formula & symmetry & case & method & result \\
\hline
MgSiPAs & I$\bar{4}$2d, tetragonal & disordered solid solution & r2SCAN & average Mg–P bond length 2.55 Å; average Mg–As bond length 2.61 Å; average Si–P bond length 2.26 Å; average Si–As bond length 2.35 Å \\
ZnO$_{0.933}$Te$_{0.067}$ & F$\bar{4}$3m, cubic & disordered solid solution & r2SCAN & average Zn–O bond length 1.99 Å; average Zn–Te bond length 2.49 Å \\
Ir0.746Pd0.254 & Fm-3m & random alloy & r2SCAN & mean nearest-neighbour Ir–Ir distance 2.71 Å; average Ir–Pd bond length 2.74 Å; mean nearest-neighbour Pd–Pd distance 2.74 Å \\
(Bi$_{0.9}$Sb$_{0.1}$)$_2$Te$_3$ & R$\bar{3}$m, rhombohedral & disordered solid solution & r²SCAN+rVV10 & average Bi–Te bond length 3.16 Å; average Sb–Te bond length 3.10 Å \\
GaTeS (S fraction 0.25) & P6$_3$/mmc, hexagonal & disordered solid solution & r²SCAN+rVV10 & average Ga–Te bond length 2.65 Å; average Ga–S bond length 2.37 Å \\
AgIn$_{0.75}$Al$_{0.25}$Te$_2$ & I$\bar{4}$2d, tetragonal & disordered solid solution & r²SCAN+rVV10 & average In–Te bond length 2.80 Å; average Al–Te bond length 2.64 Å \\
W$_{0.75}$V$_{0.25}$ & Im$\bar{3}$m, cubic & disordered solid solution & r2SCAN & mean nearest-neighbour W–W distance 2.71 Å; average W–V bond length 2.69 Å; mean nearest-neighbour V–V distance 2.69 Å \\
In0.5Lu1.5O3 & Ia-3 & random alloy & r2SCAN & average In–O bond length 2.21 Å; average Lu–O bond length 2.23 Å \\
Sr$_{0.25}$Ca$_{0.75}$WO$_4$ & I4$_1$/a, tetragonal & disordered solid solution & r2SCAN & average Sr–O bond length 2.55 Å; average Ca–O bond length 2.47 Å \\
CuIn$_{0.233}$Rh$_{0.767}$O$_2$ & R$\bar{3}$m, rhombohedral & disordered solid solution & r2SCAN & average In–O bond length 2.16 Å; average Rh–O bond length 2.06 Å \\
InAlP (In fraction 0.246) & F$\bar{4}$3m, cubic & disordered solid solution & r²SCAN+rVV10 & average In–P bond length 2.52 Å; average Al–P bond length 2.38 Å \\
Zr$_3$Ge$_{0.25}$As$_{0.75}$ & P4$_2$/n, tetragonal & disordered solid solution & r2SCAN & average Zr–Ge bond length 2.84 Å; average Zr–As bond length 2.83 Å \\